First-principles data

formula  space group  case  theory  remark  result
millerite (NiS)  R3m  (112̄0)-oriented surface, 14.1 Å film  GGA-PBEsol  -  density of states within about 0.2 eV of the Fermi level 0.433 states/eV per atom
MoPtPd  Imm2  (010) surface, 9.8 Å film  HSE  -  work function 4.68 eV
Zn4S3Te  R3m  (11-20) surface, 3.9 Å film  HSE  -  ionization potential 6.55 eV
SrIrNiZn  -  (11-20) film, about 8 Å thick, with Pt for the outermost Ir  GGA-PBEsol  -  work function 3.82 eV
Co₂PdNi₂ intermetallic  -  (10-11) film, about 9 Å thick (on the ordered crystal's own axes)  DFT-LDA  -  density of states within about 0.2 eV of the Fermi level 1.399 states/eV per atom; spin polarisation near the Fermi level -67.20 %; largest spin moment on one atom 1.829 μB
Ta₂MnRu₃ intermetallic  P4/mmm  -  AM05  -  net magnetic moment 0.74 μB per atom
Zn4Se3Te  Pmm2  Br substituting for Te, 1 in 4  r²SCAN+D3(BJ)  -  lattice constant a 4.189 Å; lattice constant b 8.468 Å; lattice constant c 5.245 Å; mean distance from the doped site to its 4 nearest neighbours 2.688 Å; change in volume per atom -1.440 %
ordered In₀.₅Ga₀.₅P₀.₅As₀.₅(010) slab  Pmm2  14.2 Å film  HSE  -  electron affinity 4.11 eV
RhNiCuZn intermetallic  F4̄3m  (110)-oriented surface, 8.2 Å film  r²SCAN  -  mean distance to the nearest neighbour 2.495 Å; distance between the film's outermost nuclei 6.589 Å; shortest distance between two atoms 2.481 Å
La3Te2S  P-3m1  P substituting for Te, 1 in 8  r²SCAN+SOC  doubtful: it includes the strain energy of another functional's geometry  substitution energy -0.28 eV
NiSeS  -  nitrogen atom occupying a sulfur lattice site in a sheet, 12.5% N  GGA-PBEsol  -  density of states within about 0.4 eV of the Fermi level 0.539 states/eV per atom
ordered In₀.₆₂₅Ga₀.₃₇₅Se  Pm  antimony atom occupying a selenium lattice site (site 8 of 8), 1 in 16  SOGGA11  doubtful: it includes the strain energy of another functional's geometry  substitution energy 2.32 eV